First-principles data

Compound & Space group & experiment & Method & Result \\
\hline
ordered RuSi0.25Ge0.75 & R3 & - & PET-OMat-S (machine-learned potential) & elastic constant C44 63.19 GPa \\
As2PbSe2Te2 & R-3m & - & DFT-LDA & elastic constant C44 29.97 GPa; Poisson's ratio (Hill average) 0.238 \\
AsB2Sb & P3m1 & - & PET-OMat-S+D3(BJ) (machine-learned potential) & elastic constant C44 82.22 GPa; Poisson's ratio (Hill average) 0.173; Vickers hardness (empirical estimate) 14.63 GPa; longitudinal speed of sound in a polycrystal 6.527 km/s; transverse speed of sound in a polycrystal 4.105 km/s; elastic Debye temperature 536.6 K \\
N8Si5Ti & R-3m & - & MACE-MPA-0 (machine-learned potential) & elastic constant C44 203.9 GPa; Poisson's ratio (Hill average) 0.206; longitudinal speed of sound in a polycrystal 12.06 km/s; transverse speed of sound in a polycrystal 7.336 km/s; elastic Debye temperature 1163 K \\
AsGaIn2Sb2 & P3m1 & - & PET-OMat-S (machine-learned potential) & elastic constant C44 18.01 GPa; Poisson's ratio (Hill average) 0.286; Vickers hardness (empirical estimate) 3.009 GPa; longitudinal speed of sound in a polycrystal 3.542 km/s; transverse speed of sound in a polycrystal 1.938 km/s; elastic Debye temperature 202.2 K \\
NbTa & Pm-3m & Nb0.5Ta0.5 (alloy, Im-3m): Debye temperature 261 K & DFT-LDA & elastic constant C44 43.21 GPa; Poisson's ratio (Hill average) 0.387; longitudinal speed of sound in a polycrystal 4.570 km/s; transverse speed of sound in a polycrystal 1.959 km/s; elastic Debye temperature 254.5 K \\
IrRh4Al5 & P4/m & - & PET-OMat-S (machine-learned potential) & elastic constant C44 110.5 GPa; Poisson's ratio (Hill average) 0.293; longitudinal speed of sound in a polycrystal 5.965 km/s; transverse speed of sound in a polycrystal 3.227 km/s; elastic Debye temperature 449.8 K \\
Ba2HfO4 & I4/mmm & - & CHGNet 0.3.0 (machine-learned potential) & elastic constant C44 37.44 GPa; Poisson's ratio (Hill average) 0.308; longitudinal speed of sound in a polycrystal 4.786 km/s; transverse speed of sound in a polycrystal 2.522 km/s; elastic Debye temperature 325.5 K \\
N2SiW & P3m1 & - & PET-OMat-S (machine-learned potential) & elastic constant C44 135.2 GPa; Poisson's ratio (Hill average) 0.264; longitudinal speed of sound in a polycrystal 7.175 km/s; transverse speed of sound in a polycrystal 4.061 km/s; elastic Debye temperature 612.9 K \\
BP & P63/mmc & BP (F-43m): Poisson's ratio 0.19 & optB88-vdW & elastic constant C44 6.80 GPa; Poisson's ratio (Hill average) 0.227 \\
MgZnSi2O6 & R3 & - & rigid-ion Morse (force field) & elastic constant C44 63.72 GPa; Poisson's ratio (Hill average) 0.322; longitudinal speed of sound in a polycrystal 8.249 km/s; transverse speed of sound in a polycrystal 4.229 km/s; elastic Debye temperature 673.9 K \\
Hg2ZnSe3 & I-4m2 & - & Stillinger-Weber (force field) & elastic constant C44 22.85 GPa; Poisson's ratio (Hill average) 0.335; longitudinal speed of sound in a polycrystal 3.356 km/s; transverse speed of sound in a polycrystal 1.673 km/s; elastic Debye temperature 188.2 K \\
AlLu2O6Sc & P-6m2 & - & MACE-MPA-0+D3(BJ) (machine-learned potential) & elastic constant C44 108.1 GPa; Poisson's ratio (Hill average) 0.302; longitudinal speed of sound in a polycrystal 6.209 km/s; transverse speed of sound in a polycrystal 3.305 km/s; elastic Debye temperature 479.1 K \\
AlP & P-6m2 & - & DFT-LDA & elastic constant C44 7.01 GPa \\
ordered InSe0.75S0.25 & P3m1 & - & PET-OMAD-S+D3(BJ) (machine-learned potential) & elastic constant C44 14.84 GPa \\
Ag3Au2Cu3 & P4mm & - & EAM (force field) & elastic constant C44 57.49 GPa \\